Crystal; Method; Result; experiment
Sc₃Si₅-contacted silicon with 1/3 Al occupancy of plane 1 at a doping level of 3×10²⁰/cm³; VASP (PBE); "electron barrier 0.270 eV; Fermi level's depth in the slab's own bands 0.00 eV; log10 of the p-type contact resistivity -8.82 Ω cm²"; -
calcium overlayer separated from the (110) surface of GaP by 3 planes of ZnS; our DFT code (LDA); "electron barrier 1.18 eV; work of separation 1.46 J/m²"; -
Y₃Si₅-contacted silicon with 1/3 Al occupancy of plane 2 at a doping level of 1×10²⁰/cm³; our DFT code (PBE); "electron barrier 0.461 eV; work of separation 2.68 J/m²; Fermi level's depth in the slab's own bands 0.00 eV; log10 of the p-type contact resistivity -8.59 Ω cm²"; -
Pt on GaP(110); our DFT code (r2SCAN); electron barrier 1.33 eV; Pt on GaP: Schottky barrier for electrons = 1.52 eV (298 K, chemically prepared surface, capacitance intercept)
Ca–GaP(110) interface; our DFT code (LDA); "electron barrier 1.42 eV; log10 of the density of mid-gap states 14.06 per eV and cm²; work of separation 3.23 J/m²"; -
Ag on H-terminated 2-atomic-layer Si on GaP(110); our DFT code (r2SCAN); electron barrier 0.894 eV; -
La/Ge(110) interface with an interlayer of 3 atomic layers of ZnSe; our DFT code (r2SCAN); electron barrier 0.117 eV; -
calcium overlayer separated from the (110) surface of GaP by 1 planes of MgS; our DFT code (LDA); "electron barrier 1.43 eV; log10 of the density of mid-gap states 13.79 per eV and cm²; work of separation 1.71 J/m²; pinning slope S 0.33"; -